We ran CCSD(T)//ωB97X-D3(BJ) on the gas-phase dissociation SiH2(OtBu) → SiH2 + OtBu (remark: not checked against measurements) and found that its D_0 is 3.79 eV.

When the reaction SiHCl3(g) → SiHCl2* + Cl* (dissociative adsorption) at the two atoms of one dimer (bare Si and bare Si) on H-terminated Si$_{0.5}$Ge$_{0.5}$(001)-(2×1) apart from the reaction site (periodic surface cell, 2.46 nm²) is calculated with HSE06-D3(BJ)//r²SCAN+rVV10 (remark: not checked against measurements; one random arrangement of the alloy), the adsorption energy before reaction (negative if bound) is -0.59 eV and the E(product) − E(separated reactants) is -2.64 eV.